amorphous Ga2O3, O atom (bonded to 3 Ga at 1.84 to 1.90 Å) (the lower in coupling of 2 such), defect-free, quenched sample 1 by LAK on r2SCAN geometries (remark: such values missed their lab check; a learned potential made the glass) => nuclear quadrupole coupling constant C_Q of ¹⁷O 3.40 MHz
free pair of neutral cesium and tungsten atoms, lowest-energy state found, with respect to the isolated atoms by scalar-relativistic LDA (remark: not checked against measurements; lacks spin-orbit coupling, which matters here) => V(r = 1.2 Å) 135.2 eV, V(r = 1.3 Å) 90.13 eV, V(r = 1.4 Å) 59.74 eV, V(r = 1.5 Å) 39.46 eV, V(r = 1.6 Å) 25.92 eV, V(r = 1.8 Å) 10.53 eV
silicon carbide (space group P6₃mc), 4H, relaxed (pure) shear in the (11-22)[11-2-3] system by r2SCAN (remark: this method missed its lab check) => ideal shear strength (ISS) taken as the first peak in true stress 58.1 GPa, ratio of ideal shear strength to shear modulus 0.304
gaseous AsCl2(NEtMe), name: dichloro(ethylmethylamino)arsine by PBE0-D3(BJ)//ωB97X-D3(BJ) (remark: not checked against measurements; the ion is at best metastable) => first adiabatic ionization energy 8.17 eV
Σ13 (510)[001] symmetric tilt grain boundary in rock-salt MgO by r2SCAN => radius of the largest interstitial hole, to the nearest nucleus 2.94 Å
gold adatom defect on an unsupported 2H-WS₂ monolayer with 4% in-plane biaxial tensile strain by HSE06 (remark: such sites, shapes and spins missed their lab check) => Au atom height h relative to the outer atomic plane of the sheet at charge 0 2.38 Å, net Bader charge of Au in the 0 charge state -0.07 e
bcc iron (space group Im-3m), substitutional titanium (TiFe) by RPBE => site-projected magnetic moment at the solute, μ_solute -0.8 μB, defect-induced change in total magnetic moment -3.8 μB
wurtzite-structure ZnO with 50% of its cation sites occupied by Mg, (0001)-oriented film at -2% biaxial strain, single Zn₂₄Mg₂₄O₄₈ special quasirandom structure, lowest unconstrained polarization-switching path found for 48 formula units by HSE06 on r2SCAN+rVV10 geometries (remark: not checked against measurements) => energy barrier for polarization reversal 55.5 meV per formula unit
Ru (space group P63/mmc), free-standing 0.49 nm diameter [0001] nanowire, 6 atoms per repeat by r2SCAN => N_broken/N_bulk for bonds no longer than 3.17 Å in the ideal cut 50 %, proportion of under-coordinated atoms in the unrelaxed, as-cut geometry 100 %
TaCl₅/AlN(0001) with NH₂ and NH₃ on the top-layer Al atoms in a 3:1 ratio, coverage 1.00 × 10¹⁴ cm⁻², molecular state by rev-vdW-DF2//r2SCAN+rVV10 (remark: not checked against measurements; the slab has an unscreened polarization field) => binding energy to the surface (negative if bound) -0.52 eV
CuAl (space group C2/m), Si on Cu's site, the 2a Cu site, cell with β = 125° by r2SCAN (remark: not checked against measurements) => relative formation energy of Si (most stable site = 0) under extreme Cu-rich conditions, at which a native defect forms at no energy cost 0.73 eV, relative formation energy of Si (most stable site = 0) under extreme Al-rich conditions, at which a native defect forms at no energy cost 0.00 eV, formation energy relative to the most stable Si site, at the midpoint of the chemical potential range 0.28 eV
surface reaction CH₃OH_ads → CH₂OH_ads + H_ads on Rh(111) with 9.9 × 10¹⁴ cm⁻² of preadsorbed CO, supercell area of 1.01 nm² by r2SCAN+rVV10//rev-vdW-DF2 (remark: the same calculation in rev-vdW-DF2 missed its lab check on clean surfaces' barriers; the barrier may be too high, as the path starts above the reactants' lowest state; any barrier to entering the layer is left out; the slab's lower magnetic state isn't used) => transition-state energy referenced to the vapour-phase reactant 0.05 eV
a-InGaZnO₄ cooled at a rate of 270 × 10¹² K/s, O atom (bonded to 1 In and 2 Ga at 1.86 to 2.14 Å), undefected host, quenched structure no. 6 by r2SCAN with semicore states (remark: such values missed their lab check; a learned potential made the glass) => nuclear quadrupole coupling constant C_Q of ¹⁷O 4.73 MHz
the gas-phase dissociative electron attachment e⁻ + RhCp(NH3) → RhCp⁻ + NH3 by r2SCAN-D4//ωB97X-D3(BJ) (remark: not checked against measurements) => thermochemical threshold Eth(0 K) 0.39 eV
a rearranged form of amorphous SiO2 with OH, after adsorbing 1.4 HCl per nm², 1.45 nm² cell by r2SCAN+rVV10 (remark: a rebuilt layer, which a real surface needn't reach; one patch of a glass that a learned potential made) => avg. Bader partial charge, added H on 1 O 0.63 e, mean H-O bond length for added H bonded to 1 O 0.969 Å
La interstitial in hydrogenated amorphous silicon nitride (a-SiN:H, 20 at.% H), charge q = +2, EF − E_VBM = Eg/2, mean of the per-cell minimum-energy sites by PBEsol on r2SCAN geometries (remark: not checked against measurements; the glass is a bond-switching model; charge or spin leaves the guest in some cells; the guest binds to a flaw of the glass in some cells) => solution energy referenced to bulk La -0.96 eV, formation energy with μ_La set to the energy of an isolated La atom -5.70 eV
As vacancy near the Al₂O₃/cation-terminated In₀.₅Ga₀.₅As(001) interface, at a depth of 1.9 Å in In₀.₅Ga₀.₅As from interface 2 with Al₂O₃, bottom In₀.₅Ga₀.₅As(001) face with cation termination, site with bonds to 2 Ga and 2 In by r2SCAN (remark: one site in one model; one charge is only metastable; the defect moves or rebonds away from this site; includes a wider rearrangement of the stack; the same calculation in HSE06 missed its lab check) => ε(-1/-3) − E_VBM, In₀.₅Ga₀.₅As 0.94 eV, ε(-2/-3) − E_VBM, In₀.₅Ga₀.₅As 0.52 eV
gas-phase reaction ZrCl3(OMe) → ZrCl2(OMe) + Cl by a collision-limit estimate on CCSD(T)//PBE0-D3(BJ) (remark: not checked against measurements) => upper bound on log10(k∞/s⁻¹) at 200 °C -35.0, upper bound on log10(k∞/s⁻¹) at 300 °C -25.7, upper bound on log10(k∞/s⁻¹) at 400 °C -19.3
Ga₉Rh₂ (space group Pc), r²SCAN geometry, b < a < c setting by PBEsol => product of bulk resistivity and electron mean free path ρ0λ (constant λ, conductivity averaged over directions) 29.4 ×10⁻¹⁶ Ω m²
the gas-phase dissociative electron attachment e⁻ + IrFCl3 → IrCl3⁻ + F by CCSD(T)//ωB97X-D3(BJ) (remark: not checked against measurements; a ground state's spin is unsure) => thermochemical threshold Eth(0 K) -0.36 eV
trimethyl(pyrrolidino)silane adsorbed on Si(100)-(2×1), with one H on each dimer atom, coverage 0.85 per nm², intact by rev-vdW-DF2//r2SCAN+rVV10 (remark: not checked against measurements) => binding energy to the surface (negative if bound) -0.52 eV
bare (110) face of RuAl, Si atom (in C6H15O3Si; bonded to 3 O, and to Ru of the surface) of reacted Si(OEt)4 (split into C6H15O3Si (on Al and Ru) and C2H5O (on Al and Ru)), surface coverage 1.00 nm⁻² by r2SCAN+rVV10 (remark: other products may be lower) => min. Si-O bond distance 1.66 Å, maximum bond distance r_max(Si–O) 1.72 Å, distance from adsorbate Si to the bonded surface Ru atom 2.35 Å, vertical distance above the highest heavy atom of the adsorbate-free surface 2.1 Å
polar orthorhombic (Pca21) Hf₀.₅Zr₀.₅O₂ with Y on 6.25% of the cation sites and compensating vacancies on 1.56% of the O sites, (001) film, +3% biaxial strain, Hf₁₅Zr₁₅Y₂O₆₃ SQS cell, single domain, axis 1 = long axis, axis 3 ∥ P (fluorite reference) by PBEsol (remark: not checked against measurements) => piezoelectric coefficient e33 -2.32 C/m2, piezoelectric coefficient e31 -3.70 C/m2, piezoelectric coefficient e32 -2.25 C/m2, piezoelectric coefficient e15 -0.74 C/m2, piezoelectric coefficient e24 0.33 C/m2
aminated monoclinic HfO₂(001), with 3.8 bridging NH₂ and 3.8 bridging OH per nm², etch step *Hf + *NH2 + HF(g) + H2O(g) → *Hf-F + H2O(g) + NH3(g) (HF turning NH2 into NH3, with H2O as the proton's relay), 1.06 nm² supercell by r2SCAN+rVV10 (remark: the surface is metastable, as it has a lower form) => ΔZPE of activation from the adsorbed state -0.08 eV, difference in zero-point vibrational energy between the transition state and the separated reactants 0.10 eV, zero-point correction to the joint adsorption energy of both molecules before they react 0.18 eV, ZPE correction to the reaction energy (separated reactants → separated products) 0.00 eV